DFT results

PBEsol gives the close-packed ledges of alternating A and B character on the (0001) surface plane of Ru (ruthenium metal) (space group P63/mmc, #194) (vicinal (0 1 -1 12), 14.0 Å terraces, step height 1 ML, no reconstruction, avg. of 2 alternating steps, avg. over Ru sites with CN = 9 for r_cut = 3.15 Å) an outward displacement from the bulk site (normal to the vicinal surface) of -0.08 Å, a mean change in its bond lengths from the bulk of -1.1 % and a centre of its occupied d states (relative to the Fermi level) of -2.78 eV. r2SCAN gives Heusler Ga2RhLi (r2SCAN-relaxed structure) a ballistic conductance per area (across the (001) plane) of 0.932 ×10¹⁵ S/m², a ballistic conductance per area (across the (110) plane) of 0.891 ×10¹⁵ S/m² and a ballistic conductance per area (across the (111) plane) of 0.925 ×10¹⁵ S/m². r2SCAN gives a Cr-on-Hf substitution (Cr_Hf) in baddeleyite-type hafnia (overall spin moment 1 μB when the defect charge is +1, 2 μB when it is 0) (remark: the host also self-traps holes; such energies were too low in their lab check) a vertical photoionization energy (hole release from charge +1) of 1.52 eV. RPBE ΔSCF on r²SCAN+rVV10 geometries gives a surface Si atom (bonded to 4 Ni and Si, and to Zn of the adsorbate; 0.1 Å above the adsorbate-free surface's top heavy atom; one of 2 alike) beside intact adsorbed ZnMe2 on bare NiSi(010), in the setting Pnma, whose b is the shortest axis (coverage 0.89 per nm²) (remark: its lab check passed, but had no case like this; the thin slab distorts; the surface is metastable, as it has a lower form; at best metastable, as a reacted form is lower) a core-level Si 2p3/2 binding energy (from the Fermi level, calibrated to one measured line) of 99.07 eV and a core-level Si 2p3/2 binding-energy shift (relative to the substrate's own line) of -0.60 eV. RPBE//rev-vdW-DF2 gives Rh(CH2CHCH2)2* dissociation to Rh(CH2CHCH2)(CH2CHCH)* + H* at the (111) surface of rhodium an activation barrier from the adsorbed reactant of 0.49 eV. r2SCAN gives an In atom (neighbours O at 2.08, 2.12, 2.15, 2.22 and 2.31 Å; H at 1.91 Å; nearest metal Zn at 3.12 Å; 1.91 Å from the defect) at an O vacancy holding two H (charge +2; as one H on metal and a hydroxyl; the missing O was bonded to 4 In; nearest metals In at 2.3 Å, In at 2.3 Å, In at 2.3 Å, In at 2.6 Å and Ga at 3.6 Å) in amorphous InGaZnO4 of low density (5.53 g/cm³) (remark: not checked against measurements; a learned potential made the glass; without the cell's charged background, about 0.2 eV higher per unit of positive charge; with the core hole its sign may differ) an initial-state In 1s binding-energy shift (relative to its element's mean in the defect-free film) of 0.28 eV and an initial-state In 1s binding-energy shift (relative to the same atom without the defect) of 0.77 eV. r²SCAN+rVV10 predicts that tetragonal (P42/nmc) ZrO2 with Al on 6.25% of the cation sites, Ga on 6.25% of the cation sites and compensating vacancies on 3.12% of the O sites (stress-free, one quasi-random Zr28Al2Ga2O62 cell) (remark: not checked against measurements; the tetragonal cell is distorted, and is tetragonal only on average) has a mean optical permittivity of 4.87. ωB97M-V//ωB97X-D3(BJ) predicts that the gas-phase dissociative electron attachment e⁻ + Rh(CO)(PMe3) → Rh(CO)⁻ + PMe3 (remark: not checked against measurements) has a thermochemical threshold energy at 0 K of 0.85 eV. r2SCAN predicts that an O atom (bonded to 2 In, 1 Ga and 1 Zn; 2.79 Å from the defect) at an O vacancy holding two H (charge 0; as two H on metals; the missing O was bonded to 4 In; nearest metals In at 2.1 Å, In at 2.2 Å, In at 2.6 Å, In at 2.6 Å and In at 3.3 Å) in In-Ga-Zn oxide (amorphous, 4:2:3 metal atomic ratio) (remark: not checked against measurements; a learned potential made the glass; with the core hole its sign may differ) has an initial-state O 1s binding-energy shift (relative to its element's mean in the defect-free film) of 0.12 eV and an initial-state O 1s binding-energy shift (relative to the same atom without the defect) of 0.26 eV. CCSD(T)//ωB97X-D3(BJ) gives the gas-phase dissociative ionization e⁻ + Mo(O)Et → MoEt + O⁺ + 2 e⁻ (remark: not checked against measurements; a large triples correction) a thermochemical threshold energy at 0 K of 19.72 eV. transition-state theory on PBE0-D3(BJ) predicts that the gas-phase reaction Bi(OtBu)3 → Bi(OH)(OtBu)2 + Me2C=CH2 (remark: not checked against measurements) has a log10 of the high-pressure rate constant in s⁻¹ (200 °C) of -11.1, a log10 of the high-pressure rate constant in s⁻¹ (300 °C) of -6.7 and a log10 of the high-pressure rate constant in s⁻¹ (400 °C) of -3.6. rev-vdW-DF2//r²SCAN+rVV10 predicts that the etch reaction HfF4(s) + 4 HBr(g) → HfBr4(g) + 4 HF(g) of crystalline HfF4 (space group C2/c) (remark: only r2SCAN+rVV10 has a lab check's verdict) has an overall reaction energy per atom removed of 2.85 eV. ωB97X-D3(BJ) predicts that gaseous SiMeI (name: iodo(methyl)silicon) has a Hirshfeld charge on the Si atom of 0.22 e, a Hirshfeld charge on the methyl ligand of -0.10 e and a Hirshfeld charge on the I atom of -0.12 e. r2SCAN predicts that an extra Cu atom in amorphous In2O3 (charge +1, Fermi level at mid-gap, mean over cells' lowest sites) (remark: not checked against measurements; a learned potential made the glass; charge or spin leaves the guest in some cells) has a solution energy (against bulk Cu) of -0.83 eV and a solution energy (against a free Cu atom) of -4.73 eV. rev-vdW-DF2 predicts that the reaction SiI* → I* + Si* on Si-terminated TiSi(210) (axes b < c < a) (remark: this method missed its lab check) has an activation barrier from the adsorbed reactant of 0.15 eV. ωB97M-V/SMD//B3LYP-D4 predicts that the Si-O hydrolysis step in acidic wet etching of SiO2 (modeled by the Si(OSiH3)2(OCH3)-OSiH3 cluster) with aqueous H3O⁺ (microsolvated by 3 extra waters, 1 mol/L etchant, associative route) (remark: this method missed its lab check; the change with temperature is unreliable; probably too high, as the hydronium must stay beside the bond) has a Gibbs energy barrier at 80 °C (largest rise from the reactants or any minimum reached first) of 100.4 kJ/mol, a log10 of the Eyring rate per bond in s⁻¹ (80 °C, 1 mol/L of etchant) of -2.0, a Gibbs energy barrier at 160 °C (largest rise from the reactants or any minimum reached first) of 117.0 kJ/mol and a log10 of the Eyring rate per bond in s⁻¹ (160 °C, 1 mol/L of etchant) of -1.1. transition-state theory on HSE06-D3(BJ)//r²SCAN+rVV10 gives the reaction Si-H* + HfCl4 → Si-Cl* + HfHCl3 on H-terminated Si(100)-(2×1), one H per surface dimer atom (A = 1.18 nm², P = 10 Pa) (remark: r2SCAN+rVV10 missed its lab check on sticking probabilities) a log10 of the net rate per site in s⁻¹, ignoring competing reactions (150 °C) of -7.8, a log10 of the net rate per site in s⁻¹, ignoring competing reactions (250 °C) of -5.7, a log10 of the net rate per site in s⁻¹, ignoring competing reactions (350 °C) of -4.6 and a log10 of the net rate per site in s⁻¹, ignoring competing reactions (450 °C) of -4.0. rev-vdW-DF2 predicts that the reaction Ti(Cp)* → Ti* + (Cp)* on Al-terminated Al3Ti(110) (remark: this method puts whole depositions too far uphill) has a reaction energy (each species adsorbed separately) of 2.01 eV. HSE06-D3//r²SCAN+rVV10 gives AlMe2(OiPr) adsorbed on a free monolayer of MoS2 (non-dissociative adsorption, θ = 0.72 nm⁻²) (remark: not checked against measurements; counts from the monomer, though the vapour can be largely dimers) an adsorption energy (negative if bound) of -0.96 eV. transition-state theory on r²SCAN+rVV10 predicts that MoOCl4 adsorbed on amorphous MoO3, OH coverage 4.1 nm⁻² (native MoOx model) (in-plane cell area 1.46 nm²) (remark: not checked against measurements; one patch of a glass that a learned potential made) has a Arrhenius activation energy of molecular desorption (250 °C) of 0.84 eV, a log10 of the prefactor of molecular desorption in s⁻¹ (250 °C) of 17.1, a log10 of the rate constant of molecular desorption in s⁻¹ (150 °C) of 7.1, a log10 of the rate constant of molecular desorption in s⁻¹ (250 °C) of 9.0, a log10 of the rate constant of molecular desorption in s⁻¹ (350 °C) of 10.3 and a log10 of the rate constant of molecular desorption in s⁻¹ (450 °C) of 11.2. DD-RSH-CAM predicts that a F-on-S substitution (F_S) in ordered GeSe0.75S0.25 (space group P-1, #2) (alloy with an ordered atomic arrangement) (remark: this method missed its lab check) has a transition level above valence band (+1/-1) of 0.99 eV and a transition level below conduction band (+1/-1) of 0.43 eV. LAK on r²SCAN geometries predicts that an O atom (bonded to 3 In; to 4 In without the defect; 3.36 Å from the defect) at interstitial H (charge +1; as a hydroxyl; nearest metals In at 2.5 Å, In at 2.7 Å, In at 2.7 Å, Ga at 2.8 Å and Ga at 2.9 Å) in amorphous In-Ga oxide (In:Ga = 3:1) (remark: such values missed their lab check; a learned potential made the glass; includes a lasting rearrangement of the glass) has a quadrupole coupling C_Q of ¹⁷O of 6.76 MHz. r2SCAN gives the 30° Shockley partial in GaSb (space group F-43m) (Burgers vector 1/6⟨112⟩, line along ⟨110⟩, glide plane (111), core structure: Ga core: glide set, with its core atoms paired along the line; Sb core: glide set, unreconstructed, dipole array with cores 21 Å apart) (remark: not checked against measurements; the cell has little or no gap, so it may not be converged) a shortest Ga-Sb bond (at the Sb core) of 2.60 Å and a longest Ga-Sb bond (at the Sb core) of 2.75 Å. r²SCAN+rVV10 predicts that the reaction Sr(CH3)* + F* + CH4(g) → Sr(CH3)2* + HF(g) at a top Sr atom (originally bonded to 7 F) on (111) SrF2 (1.29 nm² slab cell) (remark: not checked against measurements) has a reaction energy of the ligand's uptake of 3.22 eV. ωB97M-V//ωB97X-D3(BJ) predicts that the gas-phase dissociative electron attachment e⁻ + Ti(C5Me5)(OMe)3 → Ti(OMe)3⁻ + C5Me5 (remark: not checked against measurements) has a thermochemical threshold energy at 0 K of 2.79 eV. harmonic transition-state theory on RPBE//rev-vdW-DF2 gives the reaction of adsorbed IrF6 with adsorbed AlH2 to form adsorbed IrF5 and AlH2F on Ir(111) (remark: a bond is so stretched that an adsorbate may be little more than its pieces; a lower path, on which other bonds change too, may exist) a log10 of the forward rate constant in s⁻¹ (200 °C, per site at unit coverages) of 5.4, a log10 of the forward rate constant in s⁻¹ (300 °C, per site at unit coverages) of 6.6, a log10 of the forward rate constant in s⁻¹ (400 °C, per site at unit coverages) of 7.4 and a log10 of the backward rate constant in s⁻¹ (300 °C, per site at unit coverages) of -17.7. ωB97M-V//ωB97X-D3(BJ) gives the gas-phase dissociative ionization e⁻ + ScMe → Sc⁺ + CH3 + 2 e⁻ (remark: not checked against measurements; spin-contaminated) a thermochemical threshold energy at 0 K of 8.74 eV. RPBE//rev-vdW-DF2 gives SiH2CH2CHCH2* dissociation to SiHCH2CHCH2* + H* on Si-terminated IrSi(011) (cell axes ordered b < a < c) (remark: not checked against measurements) a reaction energy (each species adsorbed separately) of -0.14 eV. transition-state theory on optB88-vdW//r²SCAN+rVV10 gives the reaction N-H* + SiH3Me → N-SiH2Me* + H2 (SiH3Me = methylsilane) on amorphous Si3N4 with 4.3 NH2 and 4.3 NH per nm² (1.16 nm² cell, gas at 10 Pa) (remark: r2SCAN+rVV10 missed its lab check on sticking probabilities; its edge-sharing tetrahedra may be unusually reactive; one patch of a glass that a learned potential made; the slab has a lower form) a Arrhenius activation energy of the reaction from the adsorbed state (250 °C) of 1.37 eV, a log10 of the rate constant of the reaction from the adsorbed state in s⁻¹ (250 °C) of -2.6, a log10 of the reverse rate constant in s⁻¹ (250 °C) of -9.5 and a log10 of the reaction probability per collision (250 °C) of -14.8. r2SCAN gives a Ga-on-Si substitution (Ga_Si) in 4H-silicon carbide (4H polytype, -1 charge state at the silicon h site) a distance from Ga to C (the 3 nearest C) of 1.99 Å, a stretching force constant between Ga and C (the 3 nearest C) of 8.5 eV/Å², a distance from Ga to C (the 4th nearest C) of 2.00 Å and a stretching force constant between Ga and C (the 4th nearest C) of 7.9 eV/Å². ωB97M-V/C-PCM//B3LYP-D4 predicts that the aqueous cleavage of the Si-Si bond of SiH-Si across the dimer of a nine-atom cage cut from Si(100) and capped with H (a cluster model of silicon) by F⁻ (microsolvated by 3 extra waters, 1 mol/L etchant, associative route) (remark: this method missed its lab check) has a Gibbs energy of the product complex relative to the separated reactants (25 °C) of -27.4 kJ/mol. PBE0-D3(BJ) predicts that gaseous Cd(NMe2) has a dipole moment of 1.20 D, a HOMO energy of -5.45 eV, a theoretical HOMO-LUMO gap of 2.75 eV, a zero-point energy of 208.0 kJ/mol, a standard entropy at 298 K of 344 J/(mol K) and a harmonic wavenumber of the strongest infrared band of 2963 cm-1.